Computed values

the aqueous reaction HOCl + Ge(OH)3(SiH3) → HCl + Ge(OH)3(OSiH3), undissociated molecules at 1 mol/L in pure water, no explicit solvent by PBE0-D3(BJ)/SMD//B3LYP-D4 (remark: checked against only a few measurements) -> Δ$_{r}$G(25 °C) -341.5 kJ/mol
formation of CH$_{3}$COOH and SiF$_{3}$(OSiH$_{2}$SiH$_{3}$) from CH$_{3}$C(O)OOH and SiF$_{3}$(SiH$_{2}$SiH$_{3}$) in aqueous solution, undissociated molecules at 1 mol/L in pure water, no explicit solvent by PBE0-D3(BJ)/SMD//B3LYP-D4 (remark: checked against only a few measurements) -> Δ$_{r}$G(25 °C) -502.7 kJ/mol
formation of H$_{2}$O and SiF(OH)$_{2}$(OOH) from H$_{2}$O$_{2}$ and SiF(OH)$_{3}$ in aqueous solution, undissociated molecules at 1 mol/L in pure water, no explicit solvent by DLPNO-CCSD(T)/CBS//B3LYP-D4 plus ωB97M-V/SMD solvation (remark: checked against only a few measurements) -> Δ$_{r}$G(25 °C) 29.1 kJ/mol
the aqueous reaction H3PO4 + Zr(OH)(OSiH3)3 → Zr(OH)(OSiH3)2(OP(O)(OH)2) + SiH3(OH), undissociated molecules at 1 mol/L in pure water, no explicit solvent by DLPNO-CCSD(T)/CBS//B3LYP-D4 plus ωB97M-V/SMD solvation (remark: checked against only a few measurements) -> Δ$_{r}$G(25 °C) -2.0 kJ/mol
the aqueous reaction H2O2 + Ti(OH)3(OTiF2(OH)) → TiF2(OH)(OOH) + Ti(OH)4, undissociated molecules at 1 mol/L in pure water, no explicit solvent by r²SCAN-D4/SMD//B3LYP-D4 (remark: checked against only a few measurements) -> Δ$_{r}$G(25 °C) 2.4 kJ/mol
formation of GaF$_{2}$(OOH)(H$_{2}$O) and Ga(OH)$_{2}$(NH$_{2}$)(H$_{2}$O) from H$_{2}$O$_{2}$ and Ga(OH)$_{2}$(NHGaF$_{2}$(H$_{2}$O))(H$_{2}$O) in aqueous solution, undissociated molecules at 1 mol/L in pure water, no explicit solvent by PBE0-D3(BJ)/SMD//B3LYP-D4 (remark: checked against only a few measurements) -> Δ$_{r}$G(25 °C) 20.4 kJ/mol
formation of TiF$_{3}$Cl and Ti(OH)$_{3}$(NH$_{2}$) from HCl and Ti(OH)$_{3}$(NHTiF$_{3}$) in aqueous solution, undissociated molecules at 1 mol/L in pure water, no explicit solvent by r²SCAN-D4/SMD//B3LYP-D4 (remark: checked against only a few measurements) -> Δ$_{r}$G(25 °C) -88.6 kJ/mol
transformation of H$_{3}$PO$_{4}$ plus GeH(OH)(SiH$_{3}$)$_{2}$ into H$_{2}$O plus P(O)(OH)$_{2}$(OGeH(SiH$_{3}$)$_{2}$) under aqueous conditions, undissociated molecules at 1 mol/L in pure water, no explicit solvent by DLPNO-CCSD(T)/CBS//B3LYP-D4 plus ωB97M-V/SMD solvation (remark: checked against only a few measurements) -> Δ$_{r}$G(25 °C) -16.5 kJ/mol
reaction of H2O2 with Hf(OH)3(NHHfF3) in water to give HfF3(OOH) and Hf(OH)3(NH2), in pure water, 1 M undissociated molecules, continuum solvation only by LC-ωPBE-D3(BJ)/SMD//B3LYP-D4 (remark: checked against only a few measurements) -> Δ$_{r}$G(25 °C) -54.0 kJ/mol
aqueous reaction H3PO4 + In(OH)2(NHInF(OH)(H2O))(H2O) → P(O)(OH)2(OInF(OH)(H2O)) + In(OH)2(NH2)(H2O), undissociated molecules at 1 mol/L in pure water, no explicit solvent by LC-ωPBE-D3(BJ)/SMD//B3LYP-D4 (remark: checked against only a few measurements) -> Δ$_{r}$G(25 °C) -35.4 kJ/mol
aqueous reaction H2O2 + Si(OH)3(Si(OH)3) → H2O + Si(OH)3(OSi(OH)3), undissociated molecules at 1 mol/L in pure water, no explicit solvent by ωB97M-V/C-PCM//B3LYP-D4 (remark: checked against only a few measurements) -> Δ$_{r}$G(25 °C) -591.5 kJ/mol
aqueous reaction H7FO6Si5 (SMILES F[Si]12O[SiH2]O[SiH](O[SiH2]O1)O[SiH2]O2) + H3PO4 → H10FO10PSi5 (SMILES O=P(O)(O)O[Si]1(F)O[SiH2]O[SiH](O[SiH2]O)O[SiH2]O1), undissociated molecules at 1 mol/L in pure water, no explicit solvent by LC-ωPBE-D3(BJ)/SMD//B3LYP-D4 (remark: checked against only a few measurements) -> Δ$_{r}$G(25 °C) 13.5 kJ/mol
the aqueous reaction Si(OH)(CH3)(OSiH3)2 + H3PO4 → CH4 + Si(OH)(OSiH3)2(OP(O)(OH)2), undissociated molecules at 1 mol/L in pure water, no explicit solvent by LC-ωPBE-D3(BJ)/SMD//B3LYP-D4 (remark: checked against only a few measurements) -> Δ$_{r}$G(25 °C) -91.6 kJ/mol
transformation of Si(NH$_{2}$)(SiH$_{3}$)$_{2}$(NHSiH$_{3}$) plus H$_{3}$PO$_{4}$ into SiH$_{3}$(NH$_{2}$) plus Si(NH$_{2}$)(SiH$_{3}$)$_{2}$(OP(O)(OH)$_{2}$) under aqueous conditions, undissociated molecules at 1 mol/L in pure water, no explicit solvent by ωB97M-V/C-PCM//B3LYP-D4 (remark: checked against only a few measurements) -> Δ$_{r}$G(25 °C) -37.3 kJ/mol
formation of Zr(OH)(OOH)(OSiH$_{3}$)$_{2}$ and SiH$_{3}$(OH) from H$_{2}$O$_{2}$ and Zr(OH)(OSiH$_{3}$)$_{3}$ in aqueous solution, undissociated molecules at 1 mol/L in pure water, no explicit solvent by DLPNO-CCSD(T)/CBS//B3LYP-D4 plus ωB97M-V/SMD solvation (remark: checked against only a few measurements) -> Δ$_{r}$G(25 °C) 10.7 kJ/mol
formation of CH$_{3}$COOH and GeF(OH)$_{2}$(OGeH$_{3}$) from CH$_{3}$C(O)OOH and GeF(OH)$_{2}$(GeH$_{3}$) in aqueous solution, undissociated molecules at 1 mol/L in pure water, no explicit solvent by ωB97M-V/C-PCM//B3LYP-D4 (remark: checked against only a few measurements) -> Δ$_{r}$G(25 °C) -357.3 kJ/mol
reaction SiF$_{3}$(Ge(SiH$_{3}$)$_{3}$) + H$_{2}$O → SiF$_{3}$(OH) + GeH(SiH$_{3}$)$_{3}$ in aqueous solution, undissociated molecules at 1 mol/L in pure water, no explicit solvent by PBE0-D3(BJ)/SMD//B3LYP-D4 (remark: checked against only a few measurements) -> Δ$_{r}$G(25 °C) -80.1 kJ/mol
formation of InF(OH)(OOH)(H$_{2}$O) and In(OH)$_{2}$(NH$_{2}$)(H$_{2}$O) from H$_{2}$O$_{2}$ and In(OH)$_{2}$(NHInF(OH)(H$_{2}$O))(H$_{2}$O) in aqueous solution, undissociated molecules at 1 mol/L in pure water, no explicit solvent by r²SCAN-D4/SMD//B3LYP-D4 (remark: checked against only a few measurements) -> Δ$_{r}$G(25 °C) 17.1 kJ/mol
the aqueous reaction H3PO4 + Al(OH)2(NHAlF2(H2O))(H2O) → P(O)(OH)2(OAlF2(H2O)) + Al(OH)2(NH2)(H2O), undissociated molecules at 1 mol/L in pure water, no explicit solvent by PBE0-D3(BJ)/SMD//B3LYP-D4 (remark: checked against only a few measurements) -> Δ$_{r}$G(25 °C) -58.8 kJ/mol
aqueous reaction HOCl + H16OSi10 (SMILES O[SiH]1[SiH]2[SiH2][SiH]3[SiH2][SiH]([SiH2]2)[SiH2][SiH]1[SiH2]3) → HCl + H16O2Si10 (SMILES O[SiH]1O[SiH]2[SiH2][SiH]3[SiH2][SiH]([SiH2]2)[SiH2][SiH]1[SiH2]3), undissociated molecules at 1 mol/L in pure water, no explicit solvent by r²SCAN-D4/SMD//B3LYP-D4 (remark: checked against only a few measurements) -> Δ$_{r}$G(25 °C) -406.1 kJ/mol
formation of H$_{2}$O and GeF(OH)$_{2}$(OGeH$_{3}$) from H$_{2}$O$_{2}$ and GeF(OH)$_{2}$(GeH$_{3}$) in aqueous solution, undissociated molecules at 1 mol/L in pure water, no explicit solvent by ωB97M-V/SMD//B3LYP-D4 (remark: checked against only a few measurements) -> Δ$_{r}$G(25 °C) -352.3 kJ/mol, electronic energy of reaction -367.3 kJ/mol
the aqueous reaction NH2OH + SiH2(GeH3)2 → SiH(GeH3)2(ONH2) + H2, undissociated molecules at 1 mol/L in pure water, no explicit solvent by DLPNO-CCSD(T)/CBS//B3LYP-D4 plus ωB97M-V/SMD solvation (remark: checked against only a few measurements) -> Δ$_{r}$G(25 °C) -36.7 kJ/mol
the aqueous reaction HF + SiH(OH)(GeH3)2 → SiHF(GeH3)2 + H2O, undissociated molecules at 1 mol/L in pure water, no explicit solvent by r²SCAN-D4/SMD//B3LYP-D4 (remark: checked against only a few measurements; the continuum hydrates HF too weakly) -> Δ$_{r}$G(25 °C) -32.7 kJ/mol
formation of NH$_{3}$ and GeF$_{4}$ from HF and GeF$_{3}$(NH$_{2}$) in aqueous solution, undissociated molecules at 1 mol/L in pure water, no explicit solvent by ωB97M-V/SMD//B3LYP-D4 (remark: checked against only a few measurements; the continuum hydrates HF too weakly) -> Δ$_{r}$G(25 °C) 1.9 kJ/mol, electronic energy of reaction 2.4 kJ/mol